Computed values

ZnRh₂Pt (I4/mmm) by r2SCAN meta-GGA → resistivity ρ at 300 K 52.4 micro-ohm cm
Sc3AlC (P63/mmc), on the lattice of Sc3AlO by r2SCAN meta-GGA (remark: doubtful) → resistivity ρ at 300 K 54.5 micro-ohm cm
SrCaPtZn (F-43m) by GGA-PBEsol → resistivity ρ at 300 K 19.9 micro-ohm cm
V₄ZnCuC₂ (P-6m2) by GGA-PBEsol → resistivity ρ at 300 K 50.4 micro-ohm cm
MgCuPtAl (F-43m) by r2SCAN meta-GGA → resistivity ρ at 300 K 6.5 micro-ohm cm
C49 TiSi2 (Cmcm) by GGA-PBEsol → resistivity ρ at 300 K 15.8 micro-ohm cm; vs experiment: resistivity 123 μΩ cm (C49)
TaHfMo₄ (P-3m1) by GGA-PBEsol → resistivity ρ at 300 K 8.7 micro-ohm cm
CaIrZn (Imma) by GGA-PBEsol → resistivity ρ at 300 K 59.4 micro-ohm cm